According to r2SCAN ΔSCF, a Ga atom (neighbours O at 1.83, 1.93, 1.93 and 2.34 Å; H at 1.53 Å; nearest metal Ga at 3.00 Å; 1.53 Å from the defect) at an O vacancy holding one H (charge -1; as H on metal; the missing O was bonded to 1 In and 3 Ga; nearest metals In at 2.0 Å, Ga at 2.1 Å, Ga at 2.2 Å, Ga at 2.4 Å and Ga at 3.2 Å) in amorphous In-Ga oxide (In:Ga = 1:2) (remark: not checked against measurements; a learned potential made the glass; metals trap two of the electrons, and in HSE06 such forms are almost never as stable as charge +1; without the cell's charged background, about 0.2 eV higher per unit of positive charge) has a Ga 2p chemical shift in binding energy, referenced to the average of all Ga sites in the defect-free film of -0.50 eV. At the HSE06 ΔSCF on r2SCAN geometries level, a Ga atom (neighbours O at 1.80, 1.82 and 1.86 Å; H at 1.69 Å; nearest metal Ga at 3.15 Å; 1.69 Å from the defect) at an O vacancy holding one H (charge -1; as H on metal; the missing O was bonded to 3 In and 1 Ga; nearest metals Zn at 1.4 Å, In at 1.8 Å, In at 2.3 Å, Ga at 3.0 Å and Ga at 3.5 Å) in amorphous InGaZnO4 of low density (5.53 g/cm³) (remark: not checked against measurements; a learned potential made the glass; metals trap two of the electrons, and in HSE06 such forms are almost never as stable as charge +1; includes a lasting rearrangement of the glass; without the cell's charged background, about 0.2 eV higher per unit of positive charge) shows a Ga 2p chemical shift in binding energy, referenced to the average of all Ga sites in the defect-free film of 0.07 eV.